KLaTiO$_4$ (potassium lanthanum titanium oxide) (P4/nmm) (-2% biaxial strain parallel to (001)) was studied in CHGNet 0.3.0 (machine-learned potential), where its strain energy E$_s$ equals 5.572 meV per atom and its half-trace of the in-plane stress tensor (compression negative) equals -2.873 GPa.
HgZnS$_2$ (mercury zinc sulfide) (R3m) (-2.4% biaxial strain parallel to (11$\bar{2}$0)) was studied in PBE, where its strain energy E$_s$ equals 8.693 meV per atom and its half-trace of the in-plane stress tensor (compression negative) equals -2.472 GPa.
Within CHGNet 0.3.0 (machine-learned potential), LiMg$_2$Mn$_3$O$_8$ (lithium magnesium manganese oxide) (R3m) (-1.2% biaxial strain parallel to (0001)) is found to have a strain energy E$_s$ of 1.619 meV per atom and a half-trace of the in-plane stress tensor (compression negative) of -2.070 GPa.
Mn$_6$IrPt intermetallic (P$\bar{6}$m2) (+1% biaxial strain parallel to (0001)) was studied in PET-OMat-S (machine-learned potential), where its strain energy E$_s$ equals 2.659 meV per atom and its half-trace of the in-plane stress tensor (compression negative) equals 3.491 GPa.
Ge2Si3 (C2/m) (-2% biaxial strain in the (001) plane) was studied in PET-MAD-S 1.6 (machine-learned potential), where its strain energy E$_s$ equals 8.261 meV per atom and its half-trace of the in-plane stress tensor (compression negative) equals -3.246 GPa.
Zn$_3$Ga intermetallic (Immm) (-1% biaxial strain parallel to (001)) was studied in MACE-MPA-0 (machine-learned potential), where its strain energy E$_s$ equals 0.745 meV per atom and its half-trace of the in-plane stress tensor (compression negative) equals -0.764 GPa.
SiSn (Imm2) (-1.2% biaxial strain parallel to (001)) was studied in LDA, where its strain energy E$_s$ equals 2.736 meV per atom and its half-trace of the in-plane stress tensor (compression negative) equals -1.440 GPa.
Within PET-OMat-S (machine-learned potential), HfTaC2 (P-4m2) (+2% biaxial strain in the (100) plane) is found to have a strain energy E$_s$ of 10.90 meV per atom and a half-trace of the in-plane stress tensor (compression negative) of 5.892 GPa.